Simulation summary

Compound & Symmetry & System & Functional & Typical distance from W to the nearest W [Å] & Typical distance from W to the nearest Ru [Å] & Typical distance from Ru to the nearest Ru [Å] \\
\hline
hexagonal Ru & P6₃/mmc, no. 194 & W randomly substituted for Ru, c = 12.0/100 per lattice site & DFT (PBEsol) & 2.75 & 2.62 & 2.62 \\